Within optB88-vdW, ordered In0.4Ga0.2Al0.4P [I-4m2] is found to have a theoretical smallest direct gap of 1.538 eV.
Ag2 O4 Si1 Zn1 [I-4] was studied in SevenNet-l3i5 (machine-learned potential), where its shear modulus (Hill average) equals 10.56 GPa, its Young's modulus (Hill average) equals 30.61 GPa, its elastic constant C11 equals 119.8 GPa, its elastic constant C12 equals 104.2 GPa, its elastic constant C13 equals 88.54 GPa and its elastic constant C33 equals 109.7 GPa.